1. Rb₃TlO₃ (P1̄): PBE volumetric mass density 4.95 g/cm³, crystal binding energy relative to isolated atoms 3.01 eV/atom
2. LiYAsH (P6̄m2): PBE magnetic moment per atom 0.00 μB per atom